Simulation summary

At the r2SCAN meta-GGA level, an isolated sheet of monoclinic Hf₂S₂SeTe in Pm (1L) shows an electron affinity (EA) of 4.82 eV.
At the MS2 level, a sheet of 2H-WTe2 in P63/mmc (3 layers) shows an electron affinity (EA) of 3.78 eV.
According to DFT-LDA, an isolated sheet of α-tin monoxide (3L) has an electron affinity (EA) of 4.26 eV. When SnO (P4/nmm) is measured, the electron affinity is 3.8 eV (printed film about 4 nm thick, UPS).
According to DFT (PBEsol), the (100) surface of ScYO3 in C2/m (17.5 Å film) has an electron affinity (EA) of 2.24 eV.
At the PBE+D3 level, tetragonal SnCO₄(100) surface in I4̄ (9.7 Å thick) shows an electron affinity (EA) of 6.44 eV.
According to DFT-LDA, trigonal PbAl₂HfO₆(112̄0) surface in P3̄m1 (3.5 Å thick) has an electron affinity (EA) of 2.89 eV.
According to HSE06@PBE, chalcopyrite MgSnAs₂(110) surface (4.3 Å thick) has an electron affinity (EA) of 3.95 eV.
According to DFT-LDA, Ge replacing Mn in a sheet of MnBi₂Te₄ (substituted fraction x = 1/4) has an electron affinity (EA) of 4.26 eV.
According to DFT (PBE), monoclinic Ga₂AlAs₂Sb(010) surface in Cm (6.3 Å thick) has an electron affinity (EA) of 4.73 eV.
According to rSCAN, the (010) surface of Si3GeC2 in Cc (10.1 Å film) has an electron affinity (EA) of 4.87 eV.
According to DFT-LDA, the (001) surface of rock-salt KCl in Fm-3m (12.4 Å film) has an electron affinity (EA) of 1.40 eV. When KCl (Fm-3m) is measured, the electron affinity is 0.413 eV.
At the DFT (PBEsol) level, rhombohedral NaMoO₂(112̄0) surface in R3̄m (5.7 Å thick) shows an electron affinity (EA) of 2.01 eV.
At the PBEsol+D3 level, an isolated sheet of rhombohedral BiSbSTe₂ in R3m (2L) (remark: doubtful) shows an electron affinity (EA) of 5.52 eV.
According to r2SCAN meta-GGA, a sheet of InAlSeTe in P3m1 (3 layers) (remark: doubtful) has an electron affinity (EA) of 4.76 eV.
According to DFT (PBEsol), rhombohedral IGZO(112̄0) surface in R3m (8.3 Å thick) has an electron affinity (EA) of 4.75 eV.
At the DFT (PBEsol) level, monoclinic Sn₂STe(010) surface in Cm (8.5 Å thick) shows an electron affinity (EA) of 3.89 eV.
According to DFT-LDA, an isolated sheet of monoclinic thorium tritelluride in P2₁/m (2L) has an electron affinity (EA) of 5.12 eV.
According to HSE06 hybrid DFT, an isolated sheet of silicon arsenide has an electron affinity (EA) of 3.46 eV.
According to PBE+D4, a (110) slab of orthorhombic tridymite (silica) in C222₁ (4.4 Å thick) has an electron affinity (EA) of 2.54 eV. Experiment gives SiO2 (amorphous) an electron affinity of 0.9 eV (300 K, approximate).
According to revTPSS, trigonal MgHgSeTe(112̄0) surface in P3m1 (8.9 Å thick) has an electron affinity (EA) of 4.28 eV.
At the DFT (PBEsol) level, tetragonal Pb₂TeS(110) surface in P4/mmm (12.6 Å thick) shows an electron affinity (EA) of 4.01 eV.
According to LAK, a film with its surfaces parallel to the (110) planes of YScInN₃ (with a thickness of about 10 Å) has an electron affinity (EA) of 2.75 eV.
At the DFT (PBEsol) level, a sheet of Hf3S5Se shows an electron affinity (EA) of 5.24 eV.
According to DFT-LDA, trigonal zinc silicon nitride(112̄0) surface in P3m1 (6.1 Å thick) has an electron affinity (EA) of 4.07 eV.
At the HSE06@PBE level, an isolated sheet of 3R-MoSSe (3L) (remark: doubtful) shows an electron affinity (EA) of 5.32 eV.
At the DFT-LDA level, orthorhombic Zn₃SSe₂(100) surface in Cmc2₁ (17.6 Å thick) shows an electron affinity (EA) of 4.25 eV.
According to DFT (PBE), trigonal Ga₃NAs₂(112̄0) surface in P3m1 (3.7 Å thick) has an electron affinity (EA) of 3.25 eV.
According to LAK, an isolated sheet of monoclinic WMo₂S₃Se₃ in Cm (2L) (remark: doubtful) has an electron affinity (EA) of 3.85 eV.
According to HSEsol, a sheet of SnSb2Te4 in R-3m (2 layers) has an electron affinity (EA) of 4.44 eV.
At the r2SCAN meta-GGA level, the (11-20) surface of MgZnO2 in P3m1 (9.8 Å film) shows an electron affinity (EA) of 3.36 eV.
According to DFT (PBE), tetragonal strontium titanate(100) surface in I4/mcm (5.6 Å thick) has an electron affinity (EA) of 2.34 eV. In the lab, SrTiO3 (Pm-3m) shows an electron affinity of 3.9 eV.
According to HSE06 hybrid DFT, the (001) surface of rock-salt PbSe in Fm-3m (9.2 Å film) has an electron affinity (EA) of 3.53 eV. In the lab, PbSe (Fm-3m) shows an electron affinity of 4.2 eV.